cubic CaF₂
functional: GW (G₀W₀@PBE)
computed energy gap: 10.60 eV
observed: band gap = 12.1 eV (bulk)

chalcopyrite LiInTe₂
functional: PET-OMAD-S (machine-learned potential)
cell volume per atom: 32.4 Å³ per atom

Ba₂MgWSe₆ in Fm3̄m
functional: PBEsol
minimum optical phonon frequency ω_min at the Γ point (imaginary modes negative): -59.73 cm⁻¹

Al₃NP₂ in P3m1, biaxially strained by +0.8% in the (112̄0) plane
functional: PET-OMat-S (machine-learned potential)
strain energy: 1.315 meV atom⁻¹
half-trace of the in-plane stress tensor (compression negative): 1.517 GPa

cubic BaSnO₃ in Pm3̄m
functional: PW91
computed E_g (direct): 1.332 eV
observed: smallest direct gap = 3.5 eV (cubic perovskite, approximate)

GaAl2NAs2 in I-4m2
functional: PET-OMAD-S (machine-learned potential)
modulus of rigidity (Hill average): 45.63 GPa
VRH Young's modulus: 117.3 GPa
elastic constant C11: 174.1 GPa
elastic constant C12: 46.81 GPa
elastic constant C13: 73.83 GPa
elastic constant C33: 99.97 GPa

TiRu in Pm3̄m, fixed ZrRu cell
functional: PBE
mean density of states in a window of roughly ±0.2 eV centred on E_F: 0.291 states/eV per atom
avg. Fermi velocity v_F: 5.055 10⁵ m/s

LiAsF₆ in R3̄
functional: PET-OMAD-S (machine-learned potential)
minimum optical phonon frequency ω_min at the Γ point (imaginary modes negative): 85.28 cm⁻¹